Calculated properties

Crystal & Symmetry & Case & Method & Remark & Surface formation energy [J m⁻²] \\
\hline
zinc-blende aluminum arsenide(110) surface & - & 10.0 Å slab & PBEsol & doubtful: it includes the strain energy of another functional's geometry & 0.82 \\
InCu3O2 & R-3m & (0001) surface, 6.5 Å film & PBE+D3(BJ) & doubtful: it includes the strain energy of another functional's geometry & 0.27 \\
LiNbO3-type magnesium metasilicate(11-20) surface & - & 4.8 Å slab & SevenNet-l3i5+D3(BJ) (machine-learned potential) & - & 1.50 \\
AlCuNi(110) surface & I4mm & 10.3 Å slab & PBEsol & - & 1.67 \\